When MgMnAu4Al2 [R-3m] is calculated with DFT (r2SCAN), the bulk resistivity times mean free path along the axis where the product is largest is 20.8 ×10⁻¹⁶ Ω m².